DFT results

We ran r2SCAN+SOC on $\mathrm{Nb_{Hf}}$ (site 1 of 5) in tetragonal ordered Hf$_{3}$In$_{0.75}$Ga$_{0.25}$ (#123) (1-in-24 replacement) and found that its electronic density of states near the Fermi level (within about 0.4 eV) is 0.807 states/eV per atom. We ran DFT (r2SCAN) on monoclinic Ru$_{10}$CuRh$_{5}$Pt$_{4}$ (#6) (short dopant–dopant distance) and found that its electronic density of states near the Fermi level (within about 0.4 eV) is 1.110 states/eV per atom and its pair association energy (negative favors association) is 0.063 eV. We ran hybrid DFT (HSE06) on $\mathrm{Ru_{Ge}}$ in A15 V$_{3}$Ge (1-in-8 replacement) and found that its electronic density of states near the Fermi level (within about 0.4 eV) is 0.747 states/eV per atom. When $\mathrm{V_{Sc}}^{0}$ in tetragonal Sc$_{2}$FeS$_{4}$ (#141) (calculated in a cell of 28 atoms) is calculated with DFT (r2SCAN), the electronic density of states near the Fermi level (within about 0.4 eV) is 0.279 states/eV per atom, the spin polarization near the Fermi level is -95.51 %, the total spin magnetic moment of the cell is 19 μB and the largest atomic spin magnetic moment is 3.680 μB. When $\mathrm{Cr_{Ge}}$ in hexagonal Hf$_{5}$Ge$_{3}$ (#193) (1-in-12 replacement) is calculated with DFT (r2SCAN), the electronic density of states near the Fermi level (within about 0.4 eV) is 0.533 states/eV per atom. When Ta substituting for Re in Ba2CaReO6 (I4/m) (1 in 4) is calculated with rev-vdW-DF2, the electronic density of states near the Fermi level (within about 0.4 eV) is 0.341 states/eV per atom. We ran DFT (r2SCAN) on As substituting for Si in Mn5Si3-type Zr5Si3 (P63/mcm) (1 in 12) and found that its electronic density of states near the Fermi level (within about 0.4 eV) is 0.497 states/eV per atom. We ran DFT (r2SCAN) on tetragonal V$_{2}$CrCo (#123) (remark: doubtful) and found that its electronic density of states near the Fermi level (within about 0.4 eV) is 0.764 states/eV per atom, its spin polarization near the Fermi level is 63.97 % and its largest atomic spin magnetic moment is 1.257 μB. We ran r2SCAN+SOC on $\mathrm{Ta_{Cu}}$ in L12 AuCu$_{3}$ (1-in-24 replacement) and found that its electronic density of states near the Fermi level (within about 0.4 eV) is 0.367 states/eV per atom. When Ag substituting for Ir (next to 1 Au and 6 La) in La6Ir2CoAu (R3) (1 in 6) is calculated with hybrid DFT (HSE06), the electronic density of states near the Fermi level (within about 0.4 eV) is 0.716 states/eV per atom. When Ir2Cu3Al5 (C2/m) is calculated with v2-sregTM, the electronic density of states near the Fermi level (within about 0.4 eV) is 0.308 states/eV per atom. When $\mathrm{Zn_{Hf}}^{0}$ in hexagonal HfAuZn$_{4}$ (#191) (calculated in a cell of 36 atoms) is calculated with DFT (PBEsol), the electronic density of states near the Fermi level (within about 0.4 eV) is 0.325 states/eV per atom.